Computed values

We ran GGA-PBEsol on a sheet of HfZrSn2Se8 (on the lattice of HfZrSn2S8) and found that its hole effective mass m$_{h}$* harmonically averaged over directions is 0.225 mₑ.